DFT results

Calculations on an O atom (of a hydroxyl; neighbours In at 2.19 Å (which has 5 O), In at 2.19 Å (6 O), In at 2.30 Å (5 O); H at 0.974 Å; 0.97 Å from the defect) at an O vacancy holding two H (charge +2; as one H on metal and a hydroxyl; the missing O was bonded to 2 In and 1 Zn; nearest metals In at 2.1 Å, Zn at 2.1 Å, In at 2.2 Å, Ga at 2.9 Å and Zn at 3.4 Å) in melt-quenched amorphous InGaZnO4 (quench rate 3 K/ps) with r2SCAN ΔSCF (remark: a learned potential made the glass; without the cell's charged background, about 0.2 eV higher per unit of positive charge) yield an O 1s core-level shift (CLS) from the mean O binding energy in the pristine film of 1.74 eV.